Simulation summary

When the reaction of HCl with Ge(OH)(GeH3)2(OGeH3) in water to give GeH3(OH) and GeCl(OH)(GeH3)2 (purely implicit solvation in pure water, undissociated molecules at 1 M) is calculated with DLPNO-CCSD(T)/CBS//B3LYP-D4 plus ωB97M-V/SMD solvation (remark: checked against only a few measurements), the Gibbs energy of reaction at 25 °C is -51.7 kJ/mol.
When the decomposition of surface-bound CH3CH2CH2C to surface-bound CH3CH2CHC and hydrogen adatom on Rh(100) is calculated with harmonic transition-state theory on optB88-vdW//rev-vdW-DF2 (remark: the same calculation in rev-vdW-DF2 missed its lab check on barriers), the log10 of the forward rate constant in s⁻¹ (200 °C) is 7.4, the log10 of the forward rate constant in s⁻¹ (300 °C) is 8.5, the log10 of the forward rate constant in s⁻¹ (400 °C) is 9.2 and the log10 of the backward rate constant in s⁻¹ (300 °C, per site at unit coverages) is 7.6.
We ran PBEsol ΔSCF on r2SCAN+rVV10 geometries on a C atom (bonded to H and 2 C, and to 3 W of the surface) of intact adsorbed tricarbonyl(1,3-cyclohexadiene)ruthenium on pristine W(110) (adsorbed at an areal density of 0.88/nm²) (remark: its lab check passed, but had no case like this; partly dissociated, with a bond stretched by over 18%) and found that its core-level C 1s binding energy (from the Fermi level, calibrated to one measured line) is 285.05 eV.
We ran r2SCAN on cleavage on the (10-10) plane of IrAl3 (space group P63/mmc) (Na3As-type structure, a cut that shares one atomic plane's atoms between the two sides, with Al outermost on both sides) and found that its longitudinal elastic stiffness along the plane's normal is 272 GPa.
When one impact of a neutral 25 eV Kr atom on bare Si(100)-p(2×2) surface with asymmetric dimers (normal incidence, impact line 1.79 Å from a top Si atom and 0.84 Å from another Si atom 1.4 Å below the top, slab at 0 K) is calculated with r2SCAN molecular dynamics (remark: not checked against measurements; one trajectory, not a mean), the kinetic energy of the reflected Kr is 3.45 eV, the share of its energy that the reflected Kr keeps is 13.8 %, the exit angle of the reflected Kr (from the normal) is 16 degrees and the scattering angle of the reflected Kr (from its incident direction) is 164 degrees.
When hydrogen-occupied oxygen vacancy (one H) in a-Ga-Sn-Zn-O, metal atomic ratio Ga:Sn:Zn = 1:2:4 (mean value over the sites) is calculated with HISS (remark: a learned potential made the glass; not checked against measurements), the lowest single-hop barrier (charge +1, from H on metal to a hydroxyl) is 1.60 eV and the lowest single-hop barrier (charge +1, H moves among the metals) is 1.64 eV.
When a Zn atom (bonded to 4 O; to 3 O without the defect; 2.19 Å from the defect) at interstitial H (charge -1; as a hydroxyl; nearest metals Zn at 2.2 Å, Zn at 2.3 Å, Ga at 2.4 Å, Ga at 2.5 Å and Zn at 2.6 Å) in amorphous Ga-Zn-O with Ga:Zn = 1:1 is calculated with r2SCAN (remark: such values missed their lab check; a learned potential made the glass; metals trap two of the electrons; includes a lasting rearrangement of the glass; the sign means little, as η is near 1), the quadrupole coupling C_Q of ⁶⁷Zn is 11.8 MHz and the field-gradient asymmetry η is 0.90.
We ran ωB97X-D3(BJ) on gaseous V(vinyl)4⁺ (triplet, rearranged, cation of: tetravinylvanadium) and found that its zero-point energy is 4.658 eV.
We ran LAK + Landauer transport on the hcp Ru(0001) / AlNi-terminated Cmmm Ni5Al3(001) junction (stack order bottom → top, 15:4 coincidence-lattice match, strained by at most 2.7%, twist angle 14° between consecutive crystals' close-packed rows) (remark: the same calculation in r2SCAN missed its lab check on sharp joins of pure metals; an idealized interface) and found that its specific resistance is 1.96 fΩ m², its mean electron reflection probability (incident from the lower Ru) is 80.5 %, its mean electron reflection probability (incident from the upper Ni5Al3) is 48.7 % and its Landauer conductance per area is 0.3295 ×10¹⁵ S/m².
We ran HSE06 on an O vacancy near the interface of HfO2 on Ga-terminated GaAs(001) (0.4 Å into the amorphous HfO2 from interface 2, the lower cation-terminated (001) face of GaAs against HfO2, at a site bonded to 2 Ga + 1 Hf) (remark: one site in one model; one charge is only metastable; this method missed its lab check) and found that its transition level above valence band of amorphous HfO2 (0/-1) is 3.98 eV, its transition level below conduction band of amorphous HfO2 (0/-1) is 1.58 eV, its transition level above valence band of GaAs (0/-2) is 1.69 eV, its transition level below conduction band of GaAs (0/-2) is -0.45 eV, its transition level above valence band of amorphous HfO2 (0/-2) is 3.89 eV and its transition level below conduction band of amorphous HfO2 (0/-2) is 1.66 eV.
We ran PBEsol on the band of the bend of OH bonded to Hf (one mode per cell) at the reacting site after the step Hf-O-H* + Ti(OMe)4 → Hf-O-Ti(OMe)3* + MeOH (earlier: HfCl4 binds at O-H and loses Cl as HCl, then H2O replaces the grafted group's Cl with OH, releasing HCl (three times)) on hydroxylated α-cristobalite SiO2(101) (single silanols, 4.9 OH/nm²) (simulation cell of 1.6 nm²) (remark: such values missed their lab check in r2SCAN+rVV10; the product may have lower forms; less sure, as it couples to atoms that were held) and found that its harmonic wavenumber is 401 cm-1.
When the vapor-phase abstraction reaction of SiCl(CH3)3 with bromine atoms producing SiCl(CH2)(CH3)2 and HBr is calculated with PW6B95-D3(BJ)//ωB97X-D3(BJ) (remark: the same calculation in ωB97M-V missed its lab check on activation energies; the saddle lies below the separated products; a lower saddle may exist), the activation enthalpy at 298 K (from separated reactants, doublet path) is 48.9 kJ/mol.
When perovskite-phase KTaO3 with Nb occupying 1 of the Ta sites in 8 formula units (stress-free, space group Pm-3m, pseudocubic axes a ≤ b ≤ c, single domain at 0 K and fixed strain) is calculated with LDA (remark: the same calculation in r2SCAN+rVV10 missed its lab check; functionals disagree on whether it's polar; the soft mode is very sensitive to the pseudopotentials), the mean static permittivity is 412, the static permittivity along a is 412, the static permittivity along b is 412 and the static permittivity along c is 412.
When HCOOH adsorbed on hydroxylated monoclinic HfO2(001) with 7.6 × 10¹⁴ bridging OH per cm² (coverage 0.95 per nm², reacted: split into CHO2 (on Hf) and H (on O), 1 O-H bond opened) is calculated with r2SCAN+rVV10 (remark: not checked against measurements; other products may be lower), the reactive adsorption energy from the gas (negative if exothermic) is -1.67 eV.
We ran PBEsol on ZrO2 (Pca2₁) doped with Ce at 12.5% of the cation sublattice (coherent with the (111) plane of the polar phase at -2% biaxial strain, in its own most stable orientation, one SQS supercell (Zr28Ce4O64)) (remark: not checked against measurements) and found that its energy relative to the polar Pca21 film is -0.4 meV per formula unit.
When a Si atom (bonded to 2 H, and to O and Al of the surface) of intact adsorbed SiH2 on bare, unpassivated (0001) surface of the α polymorph of Al2O3 (adsorbed at an areal density of 0.73/nm²) is calculated with PBEsol ΔSCF on r2SCAN+rVV10 geometries (remark: its lab check passed, but had no case like this; at best metastable, as a reacted form is lower), the core-level Si 2p3/2 binding energy (from the vacuum level of the adsorbate-free surface, calibrated to one measured line) is 105.40 eV.